Relaxed structures from a DFT study of interstitial Zn in Al8SbAs7 (F-43m)

They can include metastable forms and reference structures, such as a clean host or a free molecule. Learned potentials proposed many of the starting structures, and made any amorphous part.

A periodic cell (Al32As28Sb4Zn, charge +2), relaxed in r2SCAN:
65
Lattice="0 11.485 0 -11.485 0 0 0 0 11.485" pbc="T T T"
As -5.726 0.022 0.009
Sb -0.004 0.009 0.004
As -8.618 2.912 0.013
As -2.848 2.921 0.006
As -0.001 5.777 0.027
As -8.627 8.628 0.016
As -2.863 8.643 0.023
Al -4.203 1.461 1.442
Al -10.092 1.526 1.522
Zn -7.186 1.457 1.472
Al -1.428 4.347 1.452
Al -7.232 4.386 1.516
Al -10.057 7.201 1.456
Al -4.248 7.27 1.511
Al -7.175 9.985 1.453
Al -1.489 10.021 1.516
As -8.633 0.011 2.913
As -2.856 0.023 2.905
As -5.73 2.915 2.899
As -0.022 2.922 2.913
As -8.63 5.796 2.913
As -2.863 5.778 2.879
As -5.736 8.629 2.907
As 0 8.637 2.886
Al -1.435 1.463 4.336
Al -9.996 4.286 4.278
Al -7.176 7.203 4.34
Al -1.494 7.265 4.284
Al -4.24 10.011 4.272
Al -7.237 1.532 4.372
Al -4.242 4.403 4.388
Al -10.123 10.009 4.408
Sb -5.726 0.011 5.77
As -0.008 0.04 5.77
As -8.63 2.923 5.788
As -2.864 2.898 5.764
Sb -11.482 5.772 5.763
As -5.744 5.778 5.763
As -8.604 8.637 5.772
As -2.87 8.644 5.77
Al -10.055 1.46 7.195
Al -7.171 4.351 7.193
Al -4.304 7.204 7.194
Al -1.433 10.074 7.198
Al -4.249 1.524 7.251
Al -1.488 4.288 7.257
Al -10.005 7.264 7.263
Al -7.236 10.025 7.26
As -8.627 0.026 8.623
As -2.862 0.042 8.629
As -11.476 2.898 8.628
As -5.729 2.922 8.616
As -8.598 5.778 8.631
As -2.864 5.784 8.629
As -5.74 8.643 8.628
As -0.007 8.644 8.636
Al -7.167 1.464 9.974
Al -1.481 1.525 10.011
Al -4.234 4.286 9.998
Al -10.107 4.404 10.011
Al -7.231 7.271 10.013
Al -9.992 10.011 10.004
Al -4.247 10.028 10.013
Al -1.431 7.204 10.07
Sb -5.717 5.786 11.48

A periodic cell (Al32As28Sb4Zn), relaxed in r2SCAN with forces of up to 0.20 eV/Å left:
65
Lattice="0 11.485 0 -11.485 0 0 0 0 11.485" pbc="T T T"
As -2.826 2.846 0.003
As -11.461 5.707 0.033
As -8.581 8.579 0.033
As -2.842 8.556 0.032
Sb -11.436 11.442 0.037
As -5.719 11.441 0.001
Al -4.284 1.4 1.399
Al -7.148 10.02 1.444
Al -9.944 1.456 1.501
Al -7.219 4.219 1.475
Al -1.407 4.275 1.455
Al -10.028 7.143 1.458
Al -4.213 7.173 1.511
Al -1.46 9.947 1.509
As -5.723 2.821 2.822
As -11.443 2.839 2.869
As -8.572 5.724 2.883
As -2.847 5.693 2.905
As -11.458 8.573 2.899
As -5.704 8.578 2.864
As -8.595 11.43 2.883
As -2.836 11.473 2.859
Al -7.214 1.435 4.241
Al -4.183 9.944 4.22
Al -1.382 1.395 4.305
Al -9.964 4.223 4.252
Al -4.332 4.294 4.316
Al -7.155 7.19 4.325
Al -1.462 7.192 4.277
Al -10.042 10.014 4.333
As -8.6 2.842 5.764
As -2.801 2.826 5.753
Sb -11.451 5.7 5.761
As -5.734 5.797 5.771
As -8.597 8.601 5.759
As -2.824 8.592 5.756
As -11.462 11.448 5.754
Sb -5.683 11.386 5.765
Al -5.488 2.633 6.028
Al -10.051 1.404 7.184
Al -7.202 4.362 7.221
Al -9.961 7.199 7.25
Al -4.288 7.192 7.189
Al -1.344 9.967 7.207
Zn -3.916 1.183 7.318
Al -1.465 4.221 7.266
Al -7.227 9.957 7.283
As -11.461 2.841 8.637
As -5.716 2.845 8.61
As -2.842 5.742 8.614
As -11.428 8.548 8.648
As -8.603 11.465 8.626
As -8.618 5.737 8.672
As -5.715 8.591 8.651
As -2.701 11.294 8.752
Al -7.146 1.394 10.049
Al -1.432 1.444 10.035
Al -4.198 4.217 9.976
Al -7.208 7.208 10.029
Al -9.956 9.951 10.019
Al -10.05 4.274 10.084
Al -1.399 7.134 10.082
Al -4.283 9.984 10.105
As -8.588 2.839 11.472
Sb -5.697 5.693 11.48

A periodic cell (Al32As28Sb4Zn), relaxed in r2SCAN with forces of up to 0.10 eV/Å left:
65
Lattice="0 11.485 0 -11.485 0 0 0 0 11.485" pbc="T T T"
As -5.711 0.011 0.009
As -2.839 2.881 0.005
Sb -5.755 5.721 0.043
As -11.456 5.755 0.007
As -8.588 8.627 0.006
As -2.871 8.598 0.012
Al -10.032 1.426 1.395
Al -4.253 1.43 1.439
Al -1.428 4.333 1.431
Al -10.04 7.214 1.441
Al -7.136 10.038 1.431
Al -7.242 4.218 1.543
Al -4.244 7.225 1.512
Al -1.509 9.958 1.529
As -2.848 0 2.887
As -5.625 2.859 2.905
As -0.02 2.889 2.878
As -8.612 5.835 2.905
As -2.841 5.758 2.883
As -11.467 8.623 2.89
As -5.714 8.624 2.884
As -8.579 11.447 2.873
Zn -8.719 2.794 2.99
Al -7.11 1.45 4.319
Al -1.425 1.434 4.329
Al -4.252 4.324 4.335
Al -10.047 4.38 4.341
Al -7.148 7.212 4.336
Al -1.489 7.264 4.262
Al -10.03 10.046 4.327
Al -4.216 9.986 4.263
As -11.455 0.012 5.75
As -8.587 2.893 5.802
As -2.847 2.873 5.764
As -5.71 5.757 5.752
Sb -0.054 5.797 5.833
As -8.594 8.621 5.764
As -2.85 8.627 5.771
Sb -5.691 11.431 5.816
Al -10.033 1.433 7.205
Al -7.136 4.334 7.208
Al -4.288 7.18 7.196
Al -1.405 10.065 7.187
Al -4.217 1.499 7.262
Al -1.513 4.236 7.291
Al -9.966 7.259 7.268
Al -7.231 9.963 7.285
As -8.591 0 8.628
As -11.468 2.877 8.625
As -5.714 2.881 8.623
As -8.587 5.756 8.623
As -11.475 8.622 8.629
As -5.713 8.604 8.647
As -2.85 11.48 8.624
As -2.871 5.754 8.653
Al -7.145 1.429 10.037
Al -1.484 1.5 9.987
Al -10.039 4.322 10.036
Al -4.245 4.251 10.024
Al -7.216 7.231 10.018
Al -9.969 9.986 9.992
Al -1.416 7.179 10.072
Al -4.288 10.053 10.07
As -8.611 2.857 11.414
Sb -0.05 11.423 11.461

A periodic cell (Al32As28Sb4Zn, charge +1, atomic moments summing to 0.5 μB), relaxed in r2SCAN:
65
Lattice="0 11.485 0 -11.485 0 0 0 0 11.485" pbc="T T T"
Sb -0.043 0.011 0.009
As -8.649 2.876 0.006
As -2.907 2.881 0.011
Sb -5.777 5.749 0.012
As -8.653 8.619 0.012
As -2.906 8.622 0.005
Al -10.173 7.101 1.369
Al -7.13 10.136 1.366
Al -10.038 1.507 1.498
Al -4.327 1.457 1.453
Al -7.266 4.243 1.497
Al -1.488 4.297 1.455
Al -4.273 7.235 1.499
Al -1.538 10.007 1.496
As -8.649 0.005 2.885
As -2.906 0.013 2.881
As -5.77 2.879 2.88
As -0.042 2.877 2.882
As -2.906 5.743 2.881
As -8.651 5.75 2.884
Zn -8.658 8.612 2.859
As -5.776 8.623 2.885
As -0.03 8.624 2.886
Al -7.264 1.513 4.266
Al -1.487 1.454 4.318
Al -10.04 4.244 4.273
Al -4.328 4.297 4.319
Al -1.539 7.232 4.27
Al -4.272 10.008 4.272
Al -7.137 7.107 4.397
Al -10.155 10.132 4.409
Sb -5.779 0.01 5.756
As -0.083 0.056 5.804
As -8.648 2.878 5.76
As -2.907 2.877 5.755
As -5.732 5.701 5.8
Sb -0.042 5.745 5.761
As -8.646 8.618 5.755
As -2.904 8.622 5.761
Al -10.083 1.455 7.206
Al -7.22 4.299 7.204
Al -4.33 7.185 7.203
Al -1.484 10.05 7.204
Al -4.284 1.502 7.251
Al -1.536 4.249 7.256
Al -10.037 7.231 7.259
Al -7.262 10.004 7.261
As -8.646 0.012 8.626
As -2.905 0.006 8.623
As -5.779 2.881 8.624
As -0.035 2.877 8.626
As -8.649 5.741 8.626
As -2.909 5.751 8.625
As -5.77 8.621 8.628
As -0.04 8.623 8.626
Al -7.219 1.458 10.046
Al -1.535 1.504 9.999
Al -10.085 4.296 10.048
Al -4.284 4.254 10.001
Al -7.265 7.233 9.992
Al -1.488 7.186 10.046
Al -10.04 10.01 9.995
Al -4.326 10.051 10.047
As -5.723 0.061 11.443
As -0.09 5.696 11.446

A periodic cell (Al32As28Sb4Zn, charge +1, atomic moments summing to 0.4 μB), relaxed in r2SCAN:
65
Lattice="0 11.485 0 -11.485 0 0 0 0 11.485" pbc="T T T"
As -2.869 2.866 0.017
Sb -5.728 5.746 0.015
As -0.017 5.731 0
As -8.611 8.606 0.02
As -2.87 8.613 0.001
Sb -0.003 11.472 0.013
Al -4.259 1.341 1.391
Al -1.441 4.307 1.44
Al -10.137 7.22 1.396
Al -7.176 10.04 1.443
Al -10 1.484 1.505
Al -7.248 4.244 1.459
Al -4.236 7.241 1.505
Al -1.499 9.981 1.508
As -5.717 2.816 2.846
As -0.031 2.847 2.862
As -2.869 5.739 2.877
As -8.663 5.762 2.86
As -5.741 8.609 2.874
As -0.015 8.616 2.894
As -8.633 11.453 2.866
As -2.864 11.466 2.893
Al -7.25 1.406 4.259
Al -1.443 1.418 4.323
Al -10.074 4.232 4.253
Zn -7.148 4.32 4.335
Al -4.27 4.304 4.319
Al -7.173 7.213 4.327
Al -1.503 7.23 4.268
Al -10.063 10.04 4.322
Al -4.25 9.976 4.263
As -0.011 11.47 5.743
As -8.655 2.833 5.787
As -2.874 2.855 5.753
Sb -0.014 5.747 5.775
As -5.7 5.779 5.814
As -8.627 8.61 5.756
As -2.868 8.613 5.763
Sb -5.732 11.464 5.775
Al -1.435 10.045 7.194
Al -10.121 1.36 7.257
Al -4.243 1.484 7.261
Al -1.507 4.236 7.253
Al -7.176 4.306 7.267
Al -9.995 7.237 7.262
Al -4.251 7.23 7.287
Al -7.245 9.975 7.254
As -5.741 2.852 8.642
As -0.011 2.874 8.637
As -8.628 5.742 8.645
As -2.859 5.732 8.649
As -5.75 8.623 8.65
As -0.01 8.609 8.629
As -8.608 11.472 8.638
As -2.871 11.47 8.629
Al -1.502 1.478 10.01
Al -4.248 4.234 10.01
Al -7.239 7.228 10.015
Al -9.995 9.973 10.009
Al -7.181 1.42 10.069
Al -10.064 4.302 10.068
Al -1.434 7.169 10.067
Al -4.314 10.049 10.066
As -8.63 2.855 11.482
As -5.755 11.463 11.484

A periodic cell (Al32As28Sb4Zn, charge +2), relaxed in HSE06:
65
Lattice="0 11.485 0 -11.485 0 0 0 0 11.485" pbc="T T T"
Sb -0.029 0.017 0.024
As -8.625 2.863 0.006
As -2.871 2.86 0.035
As 0 5.757 0.007
As -8.651 8.637 0.03
As -5.769 11.473 0.013
Al -10.062 7.17 1.45
Al -4.317 1.32 1.47
Al -10.005 1.494 1.508
Al -7.306 4.258 1.506
Zn -4.372 4.303 1.46
Al -1.339 4.303 1.461
Al -4.27 7.303 1.496
Al -7.188 10.046 1.452
Al -1.505 9.991 1.507
As -5.759 2.83 2.933
As 0.001 2.851 2.913
As -2.871 5.728 2.904
As -8.625 5.758 2.901
As -5.773 8.611 2.899
As -0.001 8.619 2.87
As -8.647 11.462 2.873
As -2.863 11.467 2.916
Al -7.351 1.429 4.334
Al -1.434 1.419 4.345
Al -10.005 4.255 4.269
Al -7.194 7.178 4.341
Al -1.47 7.309 4.31
Al -10.076 10.046 4.341
Al -4.274 9.986 4.269
Al -4.317 4.294 4.444
Sb -0.029 5.739 5.746
Sb -5.752 0.007 5.757
As -2.863 2.848 5.781
As -8.647 2.891 5.786
As -5.769 5.751 5.776
As -8.63 8.614 5.754
As -2.904 8.624 5.776
As -0.012 11.48 5.769
Al -10.076 1.423 7.203
Al -7.188 4.311 7.202
Al -10.027 7.244 7.237
Al -4.327 7.171 7.196
Al -7.265 10.004 7.245
Al -1.446 10.054 7.194
Al -4.274 1.494 7.262
Al -1.505 4.257 7.257
As -8.63 0.01 8.634
As -5.773 2.865 8.637
As -0.001 2.894 8.629
As -8.651 5.734 8.612
As -2.87 5.766 8.628
As -5.742 8.633 8.616
As -0.02 8.621 8.628
As -2.905 11.473 8.624
Al -1.47 1.453 9.939
Al -4.269 4.267 9.945
Al -7.36 7.342 9.907
Al -10.027 10.012 10.005
Al -7.194 1.423 10.071
Al -10.062 4.314 10.079
Al -1.433 7.184 10.065
Al -4.328 10.053 10.078
Sb -5.828 5.83 11.419
As -2.87 8.62 11.483

A periodic cell (Al32As28Sb4Zn, charge +1, net moment 1 μB), relaxed in HSE06:
65
Lattice="0 11.485 0 -11.485 0 0 0 0 11.485" pbc="T T T"
As -5.738 0.001 0
As -2.859 2.865 0.018
As -11.482 5.744 0
As -8.619 8.624 0.019
Al -4.3 1.419 1.426
Al -7.331 4.154 1.399
Al -1.416 4.302 1.427
Al -10.064 7.182 1.427
Al -4.16 7.327 1.41
Al -7.18 10.067 1.428
Al -10.006 1.477 1.503
Al -1.476 10.006 1.502
Zn -5.746 5.709 2.777
As -8.612 -0.001 2.873
As -2.866 0.005 2.872
As -5.738 2.873 2.868
As 0.001 2.87 2.872
As -8.611 5.742 2.866
As -2.867 5.74 2.869
As -11.479 8.615 2.873
As -5.74 8.618 2.867
Al -1.41 1.412 4.307
Al -7.255 1.497 4.264
Al -9.987 4.229 4.262
Al -1.494 7.254 4.262
Al -4.23 9.991 4.26
Al -10.067 10.068 4.308
Al -4.249 4.254 4.399
Al -7.221 7.225 4.386
Sb -5.738 0.003 5.733
Sb -11.481 5.745 5.733
As -11.481 11.483 5.749
As -2.823 2.829 5.77
As -8.612 2.873 5.767
As -5.735 5.745 5.772
As -2.87 8.614 5.763
As -8.646 8.653 5.764
Al -10.055 1.426 7.181
Al -4.249 1.482 7.246
Al -7.179 4.304 7.197
Al -1.477 4.251 7.247
Al -9.998 7.233 7.243
Al -4.3 7.182 7.202
Al -7.231 10.002 7.244
Al -1.427 10.054 7.178
As -8.614 0 8.609
As -11.48 2.867 8.61
As -5.74 2.868 8.617
As -8.615 5.742 8.617
As -2.862 5.747 8.62
As -11.482 8.618 8.608
As -5.735 8.62 8.621
As -2.864 11.484 8.61
Al -7.165 1.404 10.03
Al -1.494 1.495 9.989
Al -4.214 4.217 9.983
Al -10.077 4.316 10.031
Al -1.404 7.167 10.033
Al -7.267 7.269 9.983
Al -9.988 9.989 9.988
Al -4.315 10.077 10.034
As -8.671 2.81 11.409
Sb -5.741 5.742 11.445
As -2.811 8.67 11.415
Sb -11.482 0 11.475

A periodic cell (Al32As28Sb4Zn), relaxed in HSE06:
65
Lattice="0 11.485 0 -11.485 0 0 0 0 11.485" pbc="T T T"
Al -4.355 1.361 1.359
Al -1.383 4.333 1.379
Al -10.033 7.169 1.423
Al -7.18 10.022 1.418
Al -9.953 1.469 1.475
Al -7.254 4.243 1.471
Al -4.248 7.248 1.475
Al -1.474 9.947 1.471
As -5.766 2.864 2.85
As -2.852 11.435 2.849
As -11.427 2.849 2.865
Zn -2.875 2.848 2.873
As -8.603 5.749 2.857
As -2.868 5.774 2.865
As -11.453 8.598 2.857
As -5.75 8.606 2.853
As -8.595 11.452 2.854
Al -7.243 1.476 4.239
Al -9.953 4.238 4.245
Al -1.478 7.248 4.245
Al -4.241 9.958 4.238
Al -7.181 7.18 4.295
Al -10.022 10.022 4.295
Al -1.362 1.36 4.352
Al -4.359 4.357 4.356
As -8.595 2.86 5.748
Sb -11.477 5.724 5.723
As -8.603 8.6 5.733
As -2.856 8.606 5.747
Sb -5.724 11.477 5.72
As -2.853 2.865 5.763
As -5.771 5.776 5.768
As -11.427 11.432 5.767
Al -10.023 1.419 7.177
Al -4.242 1.475 7.239
Al -1.473 4.244 7.25
Al -7.179 4.296 7.177
Al -9.986 7.216 7.22
Al -4.297 7.18 7.178
Al -7.22 9.982 7.217
Al -1.42 10.023 7.177
As -11.454 2.857 8.601
As -5.749 2.86 8.593
As -8.606 5.729 8.603
As -2.86 5.747 8.601
As -11.473 8.596 8.603
As -5.735 8.6 8.6
As -8.602 11.467 8.6
As -2.857 11.453 8.592
Al -7.179 1.419 10.02
Al -1.478 1.468 9.952
Al -4.248 4.239 9.952
Al -10.033 4.291 10.03
Al -7.223 7.216 9.983
Al -1.426 7.169 10.03
Al -9.986 9.979 9.983
Al -4.298 10.022 10.02
As -2.867 2.849 11.425
As -8.604 2.857 11.45
As -11.447 5.755 11.445
As -2.86 8.598 11.45
As -5.77 11.432 11.425
Sb -5.726 5.724 11.475
As -8.605 8.596 11.47
Sb -11.477 11.475 11.475

A periodic cell (Al32As28Sb4Zn, charge +1, net moment 1 μB), relaxed in HSE06:
65
Lattice="0 11.485 0 -11.485 0 0 0 0 11.485" pbc="T T T"
Sb -0.01 0.001 0.019
As -8.631 2.871 0.002
As -0.018 5.747 0.014
As -8.649 8.634 0.034
As -2.879 8.61 0.007
As -5.765 11.47 0.003
Al -10.076 7.172 1.448
Al -7.191 10.055 1.449
Al -4.317 1.341 1.454
Al -10.006 1.5 1.509
Al -7.301 4.256 1.512
Zn -4.311 4.299 1.459
Al -1.404 4.305 1.456
Al -4.271 7.276 1.513
Al -1.504 9.984 1.508
As -5.772 2.828 2.932
As -0.014 2.862 2.899
As -8.635 5.764 2.895
As -2.85 5.772 2.946
As -11.48 8.626 2.879
As -5.774 8.62 2.897
As -8.646 11.468 2.874
As -2.864 11.472 2.905
Al -7.334 1.444 4.319
Al -1.439 1.426 4.339
Al -10.007 4.252 4.263
Al -7.191 7.177 4.337
Al -1.466 7.323 4.34
Al -4.266 9.987 4.267
Al -10.073 10.052 4.336
Al -4.321 4.309 4.419
As -8.627 8.617 5.749
Sb -5.753 0.005 5.756
As -0.013 -0.001 5.764
As -8.647 2.887 5.78
As -2.868 2.861 5.774
Sb -0.01 5.745 5.761
As -5.764 5.759 5.782
As -2.9 8.64 5.79
Al -10.074 1.427 7.196
Al -7.191 4.311 7.194
Al -10.01 7.246 7.247
Al -4.323 7.177 7.203
Al -7.258 9.995 7.249
Al -1.447 10.056 7.193
Al -4.268 1.496 7.258
Al -1.504 4.255 7.262
As -8.628 0.01 8.627
As -11.481 2.884 8.622
As -5.773 2.866 8.63
As -8.65 5.727 8.613
As -2.876 5.757 8.635
As -5.746 8.626 8.624
As -0.021 8.619 8.628
As -2.903 11.459 8.607
Al -1.465 1.42 9.923
Al -7.361 7.324 9.922
Al -4.269 4.251 9.97
Al -10.011 9.999 10.001
Al -7.195 1.426 10.068
Al -10.074 4.313 10.076
Al -1.439 7.181 10.068
Al -4.323 10.046 10.073
Sb -5.838 5.82 11.425
As -2.85 2.815 11.473

A periodic cell (Al32As28Sb4Zn, charge +2), relaxed in DD-RSH-CAM:
65
Lattice="0 11.485 0 -11.485 0 0 0 0 11.485" pbc="T T T"
Sb -0.028 0.017 0.024
As -8.626 2.863 0.006
As -2.865 2.855 0.03
As 0 5.758 0.006
As -8.652 8.637 0.03
As -5.77 11.472 0.012
Al -10.062 7.17 1.45
Al -4.317 1.318 1.47
Al -10.005 1.494 1.509
Al -7.307 4.257 1.506
Zn -4.369 4.303 1.46
Al -1.337 4.303 1.461
Al -4.269 7.303 1.497
Al -7.188 10.046 1.452
Al -1.505 9.991 1.507
As -11.484 2.85 2.913
As -5.764 2.826 2.938
As -2.866 5.734 2.909
As -8.626 5.758 2.901
As -5.773 8.612 2.899
As 0 8.62 2.869
As -8.647 11.461 2.873
As -2.862 11.467 2.916
Al -7.353 1.428 4.336
Al -1.434 1.418 4.345
Al -10.005 4.255 4.27
Al -7.194 7.177 4.341
Al -1.468 7.311 4.312
Al -10.076 10.046 4.341
Al -4.274 9.986 4.269
Al -4.317 4.294 4.446
Sb -0.028 5.739 5.747
Sb -5.751 0.007 5.757
As -2.863 2.847 5.782
As -8.647 2.891 5.787
As -5.77 5.752 5.777
As -8.63 8.614 5.754
As -2.904 8.625 5.777
As -0.011 11.48 5.769
Al -10.075 1.423 7.203
Al -7.188 4.311 7.202
Al -10.027 7.244 7.237
Al -4.328 7.171 7.196
Al -7.265 10.004 7.245
Al -1.446 10.054 7.194
Al -4.274 1.494 7.262
Al -1.505 4.257 7.257
As -8.63 0.01 8.634
As -5.773 2.865 8.637
As 0 2.894 8.628
As -8.652 5.734 8.611
As -2.869 5.766 8.628
As -5.742 8.634 8.615
As -0.019 8.621 8.627
As -2.905 11.472 8.623
Al -1.468 1.452 9.937
Al -4.269 4.267 9.945
Al -7.362 7.345 9.904
Al -10.027 10.012 10.005
Al -7.195 1.423 10.071
Al -10.062 4.314 10.079
Al -1.433 7.184 10.065
Al -4.328 10.052 10.078
Sb -5.834 5.835 11.414
As -2.87 8.621 11.482

A periodic cell (Al32As28Sb4Zn, charge +1, net moment 1 μB), relaxed in DD-RSH-CAM:
65
Lattice="0 11.485 0 -11.485 0 0 0 0 11.485" pbc="T T T"
As -5.738 0.001 0.001
As -2.86 2.865 0.019
As -11.482 5.744 0.001
As -8.618 8.623 0.02
Al -4.301 1.42 1.428
Al -7.336 4.149 1.393
Al -1.417 4.303 1.428
Al -10.063 7.181 1.429
Al -4.155 7.331 1.403
Al -7.179 10.066 1.429
Al -10.007 1.476 1.503
Al -1.474 10.008 1.503
Zn -5.746 5.71 2.781
As -8.612 -0.001 2.873
As -2.867 0.005 2.872
As -11.484 2.871 2.872
As -5.738 2.876 2.869
As -8.607 5.743 2.867
As -2.871 5.74 2.869
As -11.479 8.615 2.872
As -5.741 8.614 2.868
Al -1.408 1.409 4.306
Al -7.254 1.498 4.263
Al -9.986 4.23 4.262
Al -1.495 7.253 4.261
Al -4.231 9.99 4.259
Al -10.07 10.07 4.307
Al -4.242 4.245 4.407
Al -7.229 7.233 4.394
Sb -5.738 0.003 5.732
Sb -11.481 5.745 5.732
As -2.815 2.823 5.776
As -8.611 2.873 5.766
As -5.734 5.745 5.767
As -2.871 8.613 5.763
As -8.652 8.661 5.77
As -11.481 11.483 5.751
Al -10.055 1.426 7.181
Al -4.25 1.48 7.248
Al -7.178 4.305 7.195
Al -1.475 4.252 7.249
Al -10 7.232 7.245
Al -4.301 7.181 7.201
Al -7.23 10.005 7.247
Al -1.428 10.054 7.178
As -8.615 0.001 8.609
As -11.48 2.866 8.611
As -5.741 2.868 8.616
As -8.615 5.742 8.616
As -2.862 5.748 8.619
As -11.482 8.619 8.608
As -5.734 8.62 8.62
As -2.862 11.484 8.61
Al -7.164 1.403 10.028
Al -1.495 1.496 9.99
Al -4.214 4.217 9.982
Al -10.079 4.317 10.03
Al -1.403 7.165 10.031
Al -7.267 7.27 9.982
Al -9.987 9.988 9.989
Al -4.316 10.079 10.033
As -8.675 2.805 11.403
Sb -5.742 5.742 11.441
As -2.806 8.675 11.41
Sb -11.482 0 11.474

A periodic cell (Al32As28Sb4Zn), relaxed in DD-RSH-CAM:
65
Lattice="0 11.485 0 -11.485 0 0 0 0 11.485" pbc="T T T"
Al -4.366 1.35 1.349
Al -1.373 4.343 1.37
Al -10.03 7.171 1.425
Al -7.182 10.02 1.419
Al -9.954 1.47 1.477
Al -7.253 4.241 1.472
Al -4.247 7.246 1.477
Al -1.475 9.948 1.472
As -5.757 2.865 2.85
As -2.852 11.444 2.849
As -11.435 2.849 2.865
Zn -2.874 2.847 2.872
As -8.603 5.748 2.857
As -2.868 5.766 2.866
As -11.454 8.598 2.857
As -5.749 8.607 2.853
As -8.595 11.453 2.853
Al -7.242 1.477 4.237
Al -9.954 4.236 4.243
Al -1.48 7.247 4.244
Al -4.239 9.959 4.236
Al -7.183 7.183 4.294
Al -10.02 10.019 4.294
Al -1.352 1.35 4.363
Al -4.369 4.366 4.366
As -8.595 2.861 5.747
Sb -11.477 5.724 5.722
As -8.603 8.6 5.733
As -2.856 8.607 5.746
Sb -5.724 11.476 5.72
As -2.852 2.865 5.754
As -5.778 5.784 5.775
As -11.419 11.425 5.774
Al -10.02 1.42 7.18
Al -4.24 1.477 7.237
Al -1.475 4.242 7.249
Al -7.182 4.295 7.18
Al -9.986 7.216 7.221
Al -4.296 7.182 7.18
Al -7.221 9.981 7.218
Al -1.422 10.02 7.179
As -11.455 2.857 8.601
As -5.747 2.861 8.592
As -8.606 5.729 8.603
As -2.86 5.746 8.601
As -11.472 8.596 8.603
As -5.735 8.6 8.6
As -8.602 11.467 8.6
As -2.856 11.454 8.592
Al -7.182 1.42 10.017
Al -1.48 1.47 9.953
Al -4.247 4.237 9.954
Al -10.031 4.289 10.028
Al -7.223 7.216 9.982
Al -1.427 7.171 10.028
Al -9.985 9.979 9.983
Al -4.296 10.02 10.017
As -2.868 2.849 11.432
As -11.441 5.761 11.438
As -5.777 11.425 11.417
As -8.604 2.857 11.451
Sb -5.727 5.724 11.475
As -8.605 8.596 11.47
As -2.86 8.598 11.451
Sb -11.477 11.475 11.475

A periodic cell (Al32As28Sb4Zn, charge +1, net moment 1 μB), relaxed in DD-RSH-CAM:
65
Lattice="0 11.485 0 -11.485 0 0 0 0 11.485" pbc="T T T"
Sb -0.01 0 0.019
As -8.631 2.871 0.002
As -0.017 5.749 0.012
As -8.65 8.636 0.034
As -2.878 8.611 0.006
As -5.766 11.469 0.002
Al -10.076 7.172 1.448
Al -7.192 10.055 1.45
Al -4.317 1.335 1.454
Al -10.006 1.499 1.509
Al -7.303 4.256 1.512
Zn -4.311 4.301 1.458
Al -1.399 4.306 1.456
Al -4.271 7.278 1.513
Al -1.504 9.984 1.508
As -5.772 2.826 2.934
As -0.013 2.862 2.9
As -8.636 5.765 2.895
As -2.848 5.773 2.948
As -11.481 8.625 2.879
As -5.774 8.621 2.897
As -8.647 11.467 2.874
As -2.863 11.471 2.906
Al -7.335 1.442 4.321
Al -1.438 1.425 4.34
Al -10.007 4.252 4.263
Al -7.192 7.178 4.337
Al -1.466 7.324 4.344
Al -4.266 9.987 4.267
Al -10.074 10.052 4.336
Al -4.321 4.31 4.425
As -8.627 8.618 5.749
Sb -5.751 0.004 5.757
As -0.013 -0.001 5.764
As -8.647 2.887 5.781
As -2.866 2.86 5.775
Sb -0.009 5.744 5.761
As -5.765 5.76 5.784
As -2.9 8.641 5.791
Al -10.075 1.427 7.197
Al -7.191 4.311 7.194
Al -10.011 7.247 7.246
Al -4.322 7.177 7.203
Al -7.259 9.995 7.25
Al -1.447 10.056 7.193
Al -4.268 1.496 7.258
Al -1.504 4.255 7.262
As -8.627 0.01 8.627
As -11.482 2.885 8.623
As -5.773 2.865 8.629
As -8.651 5.727 8.611
As -2.876 5.758 8.635
As -5.745 8.626 8.623
As -0.02 8.619 8.627
As -2.904 11.457 8.606
Al -1.466 1.417 9.922
Al -7.365 7.327 9.919
Al -4.268 4.251 9.968
Al -10.011 10 10
Al -7.196 1.425 10.068
Al -10.074 4.313 10.077
Al -1.439 7.181 10.068
Al -4.323 10.046 10.072
Sb -5.842 5.825 11.42
As -2.847 2.813 11.473
